DFT results

formula & space group & theory & calculated bandgap energy [eV] \\
\hline
monoclinic C12H16HgN2S8 & C2/m, monoclinic & CAM-B3LYP+SOC & 5.1 \\